Calculated properties

| formula | symmetry | case | method | remark | result |
|---|---|---|---|---|---|
| (110) surface of silicon with every outermost atom terminated by a single hydrogen atom | - | etch step (*Si)(*SiH)2SiH + HF(g) + H2O(g) → (*SiH)2SiHF + *SiH + H2O(g) (HF breaking the Si-Si back bond, with H2O as the proton's relay), periodic slab with a lateral area of 1.25 nm² | HSE06-D3(BJ)//r2SCAN+rVV10 with a ωB97M-V cluster correction | r2SCAN+rVV10 missed its lab check on barriers; a higher saddle may lie on the way; the saddle covers only part of the step | activation energy Ea with respect to the adsorbed reactant state 1.78 eV; ΔE‡ measured from the separated reactants 1.13 eV; Ea,rev (from adsorbed products) 1.98 eV |
| the gas-phase silylation SiF4 + SiH4 → SiH3SiF3 + HF | - | - | PBE0-D3(BJ)//ωB97X-D3(BJ) | not checked against measurements | enthalpic barrier at 298 K from infinitely separated reactants along the singlet reaction path 266.5 kJ/mol |
| clean Si₀.₇₅Ge₀.₂₅(001)-(2×1), coherently strained to the Si lattice constant (−1.0%) | - | reaction BH3(g) → BH2* + H* (dissociative adsorption) at the two atoms of one dimer (bare Ge and bare Ge), 2.36 nm² slab cell | r2SCAN+rVV10 | not checked against measurements; one random arrangement of the alloy | adsorption energy before reaction (negative if bound) -1.52 eV; reaction energy relative to the separated reactants -1.46 eV |
| aqueous-phase hydrolysis of the Si-C linkage by H₃O⁺ in the Si(OSiH₃)₂(OH)-CH₃ cluster representing a low-κ organosilicate dielectric | - | 3 additional explicit H₂O, etchant at 1 mol L⁻¹, alternative pathway (direct, no adduct) rather than the lowest found | ωB97M-V/C-PCM//B3LYP-D4 | this method missed its lab check; rough, as a constrained structure stands in for a saddle; probably too high, as the hydronium must stay beside the bond | overall free-energy barrier ΔG‡ (25 °C, largest climb from the reactants or any earlier minimum) 195.7 kJ/mol |
| Pb-substituted Ruddlesden-Popper Sr₃Ti₂O₇ (2 Pb on Sr sites per 2 f.u.) | - | lowest arrangement found, stress-free, space group P-1, the ideal Ruddlesden-Popper cell's axes a ≤ b, single domain at 0 K and fixed strain | LDA | the same calculation in r2SCAN+rVV10 missed its lab check | mean zero-frequency dielectric permittivity ε(0) 87.3; εa(0) 137; static dielectric constant along b 65.0; static permittivity εc 59.7 |
| O3 adsorbed on α-cristobalite SiO2(101) with 4.9 Si-CH3 per nm² | - | coverage 0.61 per nm², intact | RPBE-D3//r2SCAN+rVV10 | not checked against measurements; at best metastable, as a reacted form is lower in r2SCAN+rVV10 | binding energy to the surface (negative if bound) -0.13 eV |
| wurtzite-type GaN with magnesium substituted on 4.17% and titanium on 4.17% of the cation sites | - | no applied stress, one SQS realization with cell contents Ga₄₄Mg₂Ti₂N₄₈ | GGA-PBEsol | not checked against measurements | longitudinal sound velocity v33^D 7.84 km s⁻¹ |
| P solute at the Σ9 (221)[1-10] STGB in fcc Ir | - | interstitial solute, 1.13×10¹⁴ atoms/cm² | PBEsol + spin-orbit coupling + Landauer transport | the same calculation in r2SCAN missed its lab check on pure metals' clean boundaries; may not be converged | ΔγGB (specific resistance change from the clean GB) 0.022 fΩ m²; areal resistance 0.693 fΩ m²; mean probability of electron backscattering at the interface 56.5 %; ballistic Landauer conductance per unit area 0.8150 ×10¹⁵ S/m² |
| subsurface interstitial N under the Ru(0001) surface | - | the most weakly bound atom of an adsorbed layer of 10.5 N atoms/nm² (6 per cell), with the others left on the surface, most stable site 2.15 to 4.3 Å deep | rev-vdW-DF2 | - | N local vibrational mode (LVM) frequency, lowest of three, host frozen 449 cm⁻¹; middle of the three vibrational frequencies of N (host atoms fixed) 501 cm⁻¹; highest of the three N normal-mode frequencies in a rigid host 511 cm⁻¹ |
| aqueous hydrolysis of the Si-N bond of SiF₃-NHSiH₃ (Si3N4 cluster model) assisted by ethylenediamine (EDA) | - | extra explicit waters: 3, etchant: 1 M, mechanism: associative | PBE0-D3(BJ)/SMD//B3LYP-D4 | this method missed its lab check; another path, with a much lower barrier, may be taken instead; ωB97M-V's Si-N barriers are far below those from measured etch rates | overall free-energy barrier ΔG‡ (25 °C, largest climb from the reactants or any earlier minimum) 40.3 kJ/mol; log10 of the per-bond transition state theory rate in s⁻¹ at 25 °C in 1 M etchant 5.7 |
| amorphous InGaZnO4 (cooled at 3 K/ps) | - | Zn atom (bonded to 4 O; 3.53 Å from the defect) at interstitial H (charge -1; as a hydroxyl; nearest metals Ga at 2.4 Å, In at 2.5 Å, Zn at 2.6 Å, In at 2.6 Å and Ga at 3.5 Å) | r²SCAN | such values missed their lab check; a learned potential made the glass; metals trap two of the electrons, and in HSE06 such forms are almost never as stable as charge +1; includes a lasting rearrangement of the glass | nuclear quadrupole coupling constant C_Q of ⁶⁷Zn -24.6 MHz; EFG tensor asymmetry 0.13 |
| α-Al2O3 | R-3c | interstitial Li, in the growth that favours it most, with chemical potentials relative to the elements of -1.19 eV for Li | r2SCAN with HSE06 band edges + a hydrogenic model with r2SCAN's band mass | a lower state may be missing; not checked against measurements | defect formation energy of the 0 charge state for EF at the valence band edge 5.24 eV |